Calculations on orthorhombic ordered AlAs0.6Sb0.4 (space group Imm2) with PBE+D4 (remark: doubtful: it includes the strain energy of another functional's geometry) yield a ΔE_f of -0.25 eV/atom.